{"compound": "CaLi₂GeSe₂S₂", "space_group": "Fmm2, No. 42", "method": "PBEsol", "m_e* [m_0]": 0.40}
{"compound": "Mg3ZnSe4", "space_group": "R-3m", "method": "PBEsol+D3(BJ)", "m_e* [m_0]": 0.25}
{"compound": "ZnSr₂O₂Cl₂", "space_group": "I4/mmm, No. 139", "method": "optB86b-vdW", "m_e* [m_0]": 0.37}
{"compound": "Li₂Ca₂SeTeF₂", "space_group": "P4mm, No. 99", "method": "HSE06", "m_e* [m_0]": 0.36}
{"compound": "TiSi3C4", "space_group": "P3m1", "method": "LDA", "m_e* [m_0]": 0.99}
{"compound": "InGa2Al3P6", "space_group": "P3m1", "method": "HSE06", "remark": "doubtful", "m_e* [m_0]": 0.43}
{"compound": "LiNa₃Cs₂F₆", "space_group": "C2, No. 5", "method": "PBEsol", "m_e* [m_0]": 0.52}
{"compound": "Zn₇SeS₅Te", "space_group": "Cm, No. 8", "method": "PBEsol", "m_e* [m_0]": 0.14}